Calculated properties

crystal & space group & case & functional & remark & result \\
\hline
α-cristobalite SiO$_2$(101) slab with single (Q3) silanols at a coverage of 4.9 nm⁻² & - & C atom (in a molecule with no bond to the surface; bonded to 3 H and O; one of 3 alike) of intact adsorbed PO(OMe)3, coverage 0.61 per nm² & r2SCAN on r2SCAN+rVV10 geometries & - & initial-state Bader charge of C (no core hole) 0.44 e; Bader charge of C with the core hole (hole charge included) -0.57 e; core-hole-induced increase in the adsorbate's Bader electron count (overestimates CT) 0.05; initial-state C 1s CLS range over like atoms (max − min) 0.29 eV \\
bare Cu2O(111) & - & C atom (in C4H10Ga; bonded to 2 H, C and Ga; one of 2 alike) of reacted GaEt3 (split into C4H10Ga (on O) and C2H5CuO (with CuO from the slab, with no bond to the surface)), coverage 0.81 per nm² & r2SCAN on r2SCAN+rVV10 geometries & another termination may be more stable; the surface is metastable, as it has a lower form; includes a rearrangement of the slab; other products may be lower & initial-state Bader charge of C (no core hole) -0.36 e; Bader charge of C with the core hole (hole charge included) -1.18 e; core-hole-induced increase in the adsorbate's Bader electron count (overestimates CT) 0.15 \\
(0001)-oriented α-Al$_2$O$_3$ with its surface hydroxylated to 15.3 bridging OH per nm² & - & C atom (in a molecule with no bond to the surface; bonded to 3 H and C) of intact adsorbed HexSH, coverage 0.73 per nm² & r2SCAN on r2SCAN+rVV10 geometries & - & initial-state Bader charge of C (no core hole) 0.03 e; Bader charge of C with the core hole (hole charge included) -1.09 e; core-hole-induced increase in the adsorbate's Bader electron count (overestimates CT) 0.06 \\
bare (10-10) face of AlN & - & C atom (in C2H5; bonded to 2 H and C, and to Al of the surface) of reacted GaEt3 (split into C4H10Ga (on Al and N) and C2H5 (on Al)), coverage 1.08 per nm² & r2SCAN on r2SCAN+rVV10 geometries & other products may be lower & initial-state Bader charge of C (no core hole) -0.55 e; Bader charge of C with the core hole (hole charge included) -1.28 e; core-hole-induced increase in the adsorbate's Bader electron count (overestimates CT) 0.18 \\
bare In0.5Ga0.5As(110) & - & C atom (bonded to H, N and C; one of 2 alike) of intact adsorbed pyridine, coverage 0.69 per nm² & r2SCAN on r2SCAN+rVV10 geometries & the alloy is an ordered stand-in & initial-state Bader charge of C (no core hole) 0.50 e \\
Ge(100)-2×1 surface saturated with H–Ge–Ge–OH dimers, all oriented the same way within a row & - & C atom (in C5H2F6O2; bonded to 2 C and O) of reacted hexafluoroacetylacetone (enol) (turned into C5H3F6O3 (with OH from the slab, on Ge)), coverage 0.78 per nm² & r2SCAN on r2SCAN+rVV10 geometries & other products may be lower & initial-state Bader charge of C (no core hole) 0.61 e \\
GaN(0001) with three NH$_2$ and one NH$_3$ per four outermost Ga atoms, one on each & - & C atom (in C2H3O2, which has no bond to the surface; bonded to 3 H and C) of reacted acetic acid (split into C2H3O2 (with no bond to the surface) and H (on N)), coverage 0.95 per nm² & r2SCAN on r2SCAN+rVV10 geometries & the slab has an unscreened polarization field; other products may be lower & initial-state Bader charge of C (no core hole) 0.02 e; Bader charge of C with the core hole (hole charge included) -1.07 e; core-hole-induced increase in the adsorbate's Bader electron count (overestimates CT) 0.09 \\
ditantalum nitride & P-31m & C diffusing interstitially, at rest C takes a site of N and pushes that atom out, at the highest saddle for diffusion within the (001) plane, C next to 4 Ta & r²SCAN & - & C Bader charge -1.63 e; volume of the C atom's Bader basin 11.1 Å3 \\
Si(100)-2×1 surface saturated with H–Si–Si–OH dimers, all oriented the same way within a row & - & C atom (bonded to 3 H and N; one of 4 alike) of intact adsorbed Hf(NEtMe)4, coverage 0.42 per nm² & r2SCAN on r2SCAN+rVV10 geometries & the surface is metastable, as it has a lower form; at best metastable, as a reacted form is lower & initial-state Bader charge of C (no core hole) 0.29 e; Bader charge of C with the core hole (hole charge included) -0.77 e; core-hole-induced increase in the adsorbate's Bader electron count (overestimates CT) 0.10; initial-state C 1s CLS range over like atoms (max − min) 0.55 eV \\
O-precovered Ru(0001) (0.25 ML, hcp sites, 2×2) & - & C atom (in C4H11NSi; bonded to 3 H and C; 1.7 Å above the adsorbate-free surface's top heavy atom) of reacted SiH3(NEt2) (split into C4H11NSi (on O and Ru) and 2 × H (on Ru)), coverage 0.99 per nm² & r2SCAN on r2SCAN+rVV10 geometries & other products may be lower & initial-state Bader charge of C (no core hole) 0.08 e; Bader charge of C with the core hole (hole charge included) -1.10 e; core-hole-induced increase in the adsorbate's Bader electron count (overestimates CT) 0.45 \\
adsorbate-free Mo (110) facet & - & C atom (bonded to H and 2 C, and to 3 Mo of the surface) of intact adsorbed Ru(EtCp)2, coverage 0.89 per nm² & r2SCAN on r2SCAN+rVV10 geometries & partly dissociated, with a bond stretched by over 18% & initial-state Bader charge of C (no core hole) -0.41 e; Bader charge of C with the core hole (hole charge included) -1.17 e; core-hole-induced increase in the adsorbate's Bader electron count (overestimates CT) 0.83 \\
adsorbate-free Rh (111) facet & - & C atom (bonded to 3 H and Pt, and to Rh of the surface) of intact adsorbed Pt(MeCp)Me3, coverage 1.01 per nm² & r2SCAN on r2SCAN+rVV10 geometries & partly dissociated, with a bond stretched by over 18% & initial-state Bader charge of C (no core hole) -0.29 e; Bader charge of C with the core hole (hole charge included) -1.09 e; core-hole-induced increase in the adsorbate's Bader electron count (overestimates CT) 0.74 \\
hydroxylated m-ZrO$_2$(-111) slab with 4.5 bridge-bonded OH per nm² of surface & - & C atom (bonded to O and Ru; one of 2 alike) of intact adsorbed RuCpEt(CO)2, coverage 0.75 per nm² & r2SCAN on r2SCAN+rVV10 geometries & - & initial-state Bader charge of C (no core hole) 0.95 e; Bader charge of C with the core hole (hole charge included) 0.36 e; core-hole-induced increase in the adsorbate's Bader electron count (overestimates CT) 0.11 \\
4H-silicon carbide & - & Be–O defect pair (Be$_{\mathrm{Si}}$–O$_{\mathrm{i}}$), 4H polytype, charge -2, on the Si site with 4 C at 1.89 to 1.90 Å, atom: C with 1 O at 1.43 Å and 3 Si at 1.82 to 1.86 Å, 1.4 Å from the defect & r²SCAN & - & ground-state partial charge on carbon from Bader analysis -1.56 e; change in C Bader charge relative to the perfect crystal 1.17 e \\
pristine β-Si$_3$N$_4$(0001) & - & C atom (in C5MoO5; bonded to O and Mo, and to N of the surface; C-O 1.35 Å, C-Mo 2.46 Å, C-surface N 1.33 Å) of reacted Mo(CO)6 (split into C5MoO5 (on N and Si) and CO (on N and Si)), coverage 0.67 per nm² & r2SCAN on r2SCAN+rVV10 geometries & the surface is metastable, as it has a lower form; other products may be lower; less sure, as electrons probably drifted into a level that the hole pulls down & Bader charge of C with the core hole (hole charge included) 0.11 e; core-hole-induced increase in the adsorbate's Bader electron count (overestimates CT) 1.10 \\
adsorbate-free Ta (110) facet & - & C atom (in C14H17Ru; bonded to 2 H and 2 C; one of 2 alike) of reacted Ru(EtCp)2 (split into C14H17Ru (on Ta) and H (on Ta)), coverage 0.81 per nm² & r2SCAN on r2SCAN+rVV10 geometries & other products may be lower; a charge-transfer final state, so the main line may lie higher & Bader charge of C with the core hole (hole charge included) -1.04 e; core-hole-induced increase in the adsorbate's Bader electron count (overestimates CT) 0.69 \\